{"compound": "As2Te2Se", "space_group": "R-3m, #166", "system": "magnesium incorporated on the arsenic sublattice", "method": "a hydrogen-like model (on r2SCAN+rVV10's band mass)", "remark": "a hydrogen-like estimate", "acceptor ionization energy [eV]": 0.00, "depth of the deepest CTL from the closest band edge [eV]": 0.00}
{"compound": "zirconium molybdenum oxide (ZrMoO4)", "space_group": "C2/m, #12", "method": "vdW-DF-cx", "ΔE_f [eV atom⁻¹]": -2.7}